Calculated properties

At the r²SCAN level, the SbB3O6 (20-1) surface [C2, #5] shows a γ_surf of 0.59 J/m2.
According to r²SCAN, SrAu11Sn [C2/m, #12] has a volume of 19.9 Å³ per atom.
At the r²SCAN level, Rb24Pb7BiF48 [P1] (remark: the magnetic order is undecided) shows a maximum local moment m_max of 0.16 Bohr magnetons, a magnetisation μ0M of 0.01 T and a min(E_non-FM) − EFM of 0.0 meV per magnetic atom.
According to HSE06+D3, N16PoS15F48 [Cm, #8] has a magnetization M of 0.00 μB per atom.
At the r²SCAN level, HfOsSi [P-62m, #189] shows a magnetization M of 0.00 μB per atom.
At the r²SCAN level, the Ba24Sn7RuO40 (001) surface [C2, #5] shows a γ_surf of 0.68 J/m2.
At the HSE level, Ca2ScSbO6 [P21/c] shows a computed smallest valence-to-conduction band separation at the same k-point of 5.98 eV.
At the r²SCAN+rVV10 level, RbC3O3 [C2/m] shows a bulk modulus K of 31 GPa.
According to HSE, WMo2O6 [P42/mnm, #136] has a computed energy gap of 0.17 eV.
According to GGA-PBEsol, Mg16S15Br [I-43m] has a bulk modulus K of 50 GPa.
At the HSE level, Na3Mg2SbO6 [C2/m] shows a volume of 11.0 Å³ per atom.
At the HSE level, CsNaTiO3 [Cmcm] shows a computed energy gap of 5.24 eV.
At the r²SCAN level, the (100) surface of Ti9In3O2 [C2/m] shows a γ_surf of 1.70 J/m2.
According to HSE, Ga3SiCN3 [Pm, #6] has a computed smallest valence-to-conduction band separation at the same k-point of 3.87 eV.
At the r²SCAN+U level, LaMn3Ga4O12 [Im-3] shows a ρ of 6.31 g/cm^3 and a decomposition energy ΔEd (compound minus competing phases) of 16 meV/atom.
At the r²SCAN level, Mg3Pd7As4 [C2/m] shows a bulk modulus K of 115 GPa.